Computed values

Task: estimate the GGA-PBEsol result for monoclinic Al2La2SSe3 in Cm, no. 8.
Answer: bulk modulus 67 GPa

Q: What does LDA give for rhombohedral CS2 in R-3c, no. 167 (2 GPa)?
A: The calculated smallest direct gap is 2.171 eV.